DFT results

a-InGaZnO4 model prepared by cooling at 3 K/ps, Zn atom (bonded to 4 O at 1.96 to 2.05 Å), defect-free quenched configuration #4; r2SCAN (remark: such values missed their lab check; a learned potential made the glass); ⁶⁷Zn quadrupole coupling constant (C_Q) -22.2 MHz; EFG asymmetry parameter η 0.71
a-InGaZnO (In:Ga:Zn = 1:1:4), Zn atom (bonded to 4 O; 2.46 Å from the defect) at interstitial H (charge -1; as H on metal; nearest metals Ga at 1.5 Å, In at 2.3 Å, Zn at 2.5 Å, Zn at 2.5 Å and Zn at 3.1 Å); LAK on r2SCAN geometries (remark: such values missed their lab check; a learned potential made the glass; usually not the lowest form at this charge; includes a lasting rearrangement of the glass); ⁶⁷Zn quadrupole coupling constant (C_Q) 28.1 MHz
amorphous In-Ga-Zn oxide (In:Ga:Zn = 1:3:6), Zn atom (bonded to 4 O; 3.61 Å from the defect) at interstitial H (charge +1; as a hydroxyl; nearest metals Zn at 2.5 Å, Zn at 2.5 Å, In at 2.7 Å, Ga at 2.9 Å and Zn at 3.0 Å); LAK on r2SCAN geometries (remark: such values missed their lab check; a learned potential made the glass; the structure isn't a minimum in HSE06); ⁶⁷Zn quadrupole coupling constant (C_Q) 18.3 MHz
amorphous In-Zn-O with In:Zn = 2:1, Zn atom (bonded to 4 O; 3.37 Å from the defect) at interstitial H (charge +1; as a hydroxyl; nearest metals Zn at 2.4 Å, In at 2.7 Å, In at 2.7 Å, Zn at 2.8 Å and In at 2.9 Å); LAK on r2SCAN geometries (remark: such values missed their lab check; a learned potential made the glass; includes a lasting rearrangement of the glass; the sign means little, as η is near 1); ⁶⁷Zn quadrupole coupling constant (C_Q) 20.9 MHz
a-InGaZnO (In:Ga:Zn = 2:1:1), Zn atom (bonded to 4 O; 3.26 Å from the defect) at interstitial H (charge -1; as H on metal; nearest metals Ga at 1.7 Å, Ga at 1.7 Å, Ga at 2.8 Å, Ga at 3.1 Å and Zn at 3.3 Å); r2SCAN (remark: such values missed their lab check; a learned potential made the glass; usually not the lowest form at this charge); ⁶⁷Zn quadrupole coupling constant (C_Q) -28.0 MHz; EFG asymmetry parameter η 0.88
amorphous In-Zn-O with In:Zn = 1:3, Zn atom (bonded to 4 O; to 5 O without the defect; 2.60 Å from the defect) at an O vacancy holding one H (charge +1; as H on metal; the missing O was bonded to 2 In and 2 Zn; nearest metals Zn at 1.8 Å, In at 2.2 Å, In at 2.4 Å, Zn at 2.6 Å and Zn at 3.0 Å); HSE06 on r2SCAN geometries (remark: such values missed their lab check; a learned potential made the glass); ⁶⁷Zn quadrupole coupling constant (C_Q) 23.4 MHz
amorphous In-Zn oxide (In:Zn = 1:5), Zn atom (bonded to 4 O; 3.25 Å from the defect) at interstitial H (charge -1; as H on metal; nearest metals Zn at 1.6 Å, Zn at 1.7 Å, Zn at 2.4 Å, Zn at 2.6 Å and Zn at 3.1 Å); HSE06 on r2SCAN geometries (remark: such values missed their lab check; a learned potential made the glass; usually not the lowest form at this charge); ⁶⁷Zn quadrupole coupling constant (C_Q) 16.7 MHz
a-InGaZnO (In:Ga:Zn = 4:2:3), Zn atom (bonded to 4 O; 3.89 Å from the defect) at an O vacancy holding two H (charge 0; as two H on metals; the missing O was bonded to 3 In; nearest metals In at 1.9 Å, In at 2.2 Å, In at 2.3 Å, Zn at 2.9 Å and Zn at 3.2 Å); r2SCAN (remark: such values missed their lab check; a learned potential made the glass); ⁶⁷Zn quadrupole coupling constant (C_Q) 15.5 MHz; EFG asymmetry parameter η 0.68
amorphous In-Ga-Zn oxide (In:Ga:Zn = 5:1:3), Zn atom (bonded to 5 O at 2.04 to 2.23 Å), defect-free, quenched sample 2; LAK on r2SCAN geometries (remark: such values missed their lab check; a learned potential made the glass; the sign means little, as η is near 1); ⁶⁷Zn quadrupole coupling constant (C_Q) -12.9 MHz
amorphous In-Ga-Zn oxide (In:Ga:Zn = 1:3:2), Zn atom (bonded to 4 O; 3.67 Å from the defect) at an O vacancy (charge +2; the missing O was bonded to 2 In and 2 Zn; nearest metals In at 2.0 Å, In at 2.2 Å, Zn at 2.7 Å, Zn at 3.2 Å and Zn at 3.7 Å); LAK on r2SCAN geometries (remark: such values missed their lab check; a learned potential made the glass); ⁶⁷Zn quadrupole coupling constant (C_Q) 33.1 MHz
amorphous Ga-Zn oxide (Ga:Zn = 1:5), Zn atom (with a share of the trapped electrons; neighbours O at 1.95 and 2.11 Å; H at 2.01 Å; nearest metal Ga at 2.39 Å; 1.44 Å from the defect) at an O vacancy holding one H (charge -1; as H on metal; the missing O was bonded to 1 Ga and 3 Zn; nearest metals Zn at 1.4 Å, Zn at 1.9 Å, Zn at 2.0 Å, Ga at 2.3 Å and Zn at 3.3 Å); LAK on r2SCAN geometries (remark: such values missed their lab check; a learned potential made the glass; it may ionize in a larger cell; metals trap two of the electrons, and in HSE06 such forms are almost never as stable as charge +1); ⁶⁷Zn quadrupole coupling constant (C_Q) -38.3 MHz; EFG asymmetry parameter η 0.27